First-principles data

NbNiCuIn in F-43m by GGA-PBEsol → bulk modulus B0 172 GPa